Computed values

Compound & Space group & System & Method & Remark & Enthalpy of formation [eV per atom] & experimental value \\
\hline
Zn₂SnCdTe₄ & Ama2 & - & PBEsol & - & -0.2 & - \\
B5SbAs4 & R3m & - & r2SCAN-L & - & 0.1 & - \\
Ta₂LuYN₄O₂ & Fmm2 & - & r2SCAN+rVV10 & doubtful: it includes the strain energy of another functional's geometry & -2.2 & - \\
ReLaK₂N₄ & I4̄ & - & RPA@r2SCAN & - & -0.5 & - \\
GaIn₅Co₈Ru₂ & I4/mmm & - & r2SCAN & - & 0.1 & - \\
Ag2GaAsSe4 & I-4 & - & HSE06 & - & -0.3 & - \\
Zn₆Cu₄PtPd & I4/mmm & - & PET-OMat-S (machine-learned potential) & - & -0.2 & - \\
Ni₃Co₂ & Immm & - & BEEF-vdW & doubtful: it includes the strain energy of another functional's geometry & 0.0 & - \\
SnZr₄S₇Se₃ & P3m1 & - & LDA & doubtful: it includes the strain energy of another functional's geometry & -1.4 & - \\
Pb2Sn2AsSb3 & C2/m & - & vdW-DF2 & - & 0.1 & - \\
Ti₆Sc₂AsP₃ & Amm2 & - & PBEsol & - & -1.1 & - \\
AuAgS & P1 & ordered P1 structure with 62% unlike-atom pairs & r2SCAN+D3(BJ) & - & -0.1 & - \\
Mg2STe & Cm & - & MS0 & - & -1.2 & - \\
Ga₅FeTa & P4/mmm & - & PBEsol & - & -0.2 & - \\
B19 CdMg & - & - & LDA & - & -0.1 & formation enthalpy = -16.7 kJ/mol for CdMg, or -0.0867 eV/atom (298 K) \\
PbSn₃Au₂ & P4₂/mcm & - & LDA & doubtful: it includes the strain energy of another functional's geometry & -0.1 & - \\
AlPd₂Y₃ & P4/mmm & - & HSE06 & doubtful: it includes the strain energy of another functional's geometry & -0.8 & - \\
In₃Co₃Cu₂ & P6̄2m & - & PBEsol & - & 0.3 & - \\
AlGa₂B₂Sb₅ & R3m & - & PBEsol & - & 0.2 & - \\
SnPb₂SiP₄ & I4̄ & - & r2SCAN & - & 0.0 & - \\
Bi₄AuPd₃Sr₂ & P4̄m2 & - & r2SCAN & - & -0.6 & - \\
SnGeAs₂ & I4̄2d & - & PET-OMat-S (machine-learned potential) & doubtful: it relaxed to a cell whose proportions differ from the given one's by over 8% & 0.1 & - \\
Al₂InVBa₂S₈ & P4̄2m & - & LDA & doubtful: it includes the strain energy of another functional's geometry & -1.3 & - \\
AlIn₄Sb₄As & R3m & - & BLYP & doubtful: it includes the strain energy of another functional's geometry & -0.2 & - \\
alpha-Fe₂O₃ & R3̄c & - & PBEsol & doubtful & -1.2 & formation enthalpy = -824.2 kJ/mol (α, 298 K) \\
FeTa2Ga2 & P4/mbm & - & PET-OMat-S (machine-learned potential) & - & 0.0 & - \\
RuFeP4 & P2/m & - & LDA & doubtful: it includes the strain energy of another functional's geometry & -0.7 & - \\
CoMn2NbO6 & P1 & - & r2SCAN+rVV10 & - & -2.2 & - \\
La2TaPt4Si3 & P-4m2 & - & PET-OMat-S (machine-learned potential) & - & -1.0 & - \\
Pt5AuP & P4/mmm & - & PET-OMat-S (machine-learned potential) & - & -0.2 & - \\
In₃Pd₄Hf & R3̄m & - & WC & - & -0.6 & - \\
AuS₂Cl & C222₁ & - & PET-OMat-S+D3(BJ) (machine-learned potential) & - & -0.3 & - \\